DFT results

compound & space group & case & method & result \\
\hline
Sc$_{2}$VN$_{3}$ & No. 164 & (10$\bar{1}$0) face, t$_{film}$ = 5.2 Å & DFT (LDA) & vacuum work function 3.16 eV \\
TiVGeSi$_{3}$ & No. 5 & - & DFT-PBE & DOS within ~0.2 eV of E$_{F}$ 0.352 states/eV per atom \\